compound	space group	case	measured	functional	shear modulus [GPa]	elastic modulus [GPa]
tetragonal LaBi2O4I	P4/mmm, no. 123	-	-	r²SCAN	35	90
rhombohedral CuRhF6	R-3, no. 148	-	-	r²SCAN	38	93
TiVAlN	P-3m1	-	-	r²SCAN	137	328
tetragonal YPd6In	P4/mmm, no. 123	-	-	GGA-PBE	45.6	123
tetragonal Ta2Co	I4/mcm, no. 140	-	-	r²SCAN	82.4	222
tetragonal MoCr2Si6	I4/mmm, no. 139	-	-	r²SCAN	191	441
tetragonal Mg2Ti3N5	I4_1/a, no. 88	-	-	r²SCAN	186	442
orthorhombic MoGeSb	Pmmn, no. 59	-	-	r²SCAN	76	192
orthorhombic Li7Sn2	Cmmm, no. 65	-	-	r²SCAN	26	61
monoclinic Cd2Pt3O8	C2/m, no. 12	-	-	r²SCAN	44	119
MgRuSi	P4/nmm	-	-	r²SCAN	56	143
tetragonal NiPd2Te2	P-4m2, no. 115	-	-	r²SCAN	12	35
wurtzite CuBr	-	-	-	r2SCAN+rVV10	11	31
YCo2B6	Immm	-	-	r²SCAN	151	375
trigonal YGaWO6	P312, no. 149	-	-	r²SCAN	70	185
hexagonal CsSrBi	P6_3/mmc, no. 194	-	-	r2SCAN+rVV10	17.3	41.7
W3IrB3	Cmcm	-	-	r²SCAN	176	454
orthorhombic LiAlS2	Pna2_1, no. 33	-	-	GGA-PBE	23	58
tetragonal UFe2Si2	I4/mmm, no. 139	NSP calculation	-	r²SCAN	113	284
tetragonal K2NpO4	I4/mmm, no. 139	-	-	r²SCAN	31	80
triclinic Mo9O21(PO4)	P1, no. 1	-	-	r2SCAN+U	68	176
hexagonal LiCa2Ir3	P6_3/mmc, no. 194	-	-	r²SCAN	42.1	113
trigonal Ti2TaGeB4	P3m1, no. 156	-	-	r²SCAN	165	398
YbMgGe	P-62m	-	-	r²SCAN	47.1	111
KV3O6(SeO3)2	P63	-	-	r2SCAN+rVV10	25	63
tetragonal Li2CN2	P4_2/mnm, no. 136	-	-	r²SCAN	26	65
cubic Mn3Si	Pm-3n, no. 223	NSP calculation	-	GGA-PBE	102	270
orthorhombic Li4PbO4	Cmcm, no. 63	-	-	r²SCAN	41	104
AlMoO4	C2/m	-	-	r2SCAN+U	146.5	369
alpha-Zr	P63/mmc	-	shear modulus = 35 GPa (hcp), Young's modulus = 94.5 GPa (hcp, average)	GGA-PBE	34.7	93
monoclinic KSi2As3	C2/m, no. 12	-	-	r²SCAN	20	48
hexagonal YGa2	P6/mmm, no. 191	-	-	GGA-PBE	51.7	126